Calculated properties

Cr2ScAgO8 (space group I-4m2) by DFT (r2SCAN) (remark: signs depend on the cell's orientation) → piezoelectric modulus e15 0.37 C/m², piezoelectric modulus e31 -0.47 C/m²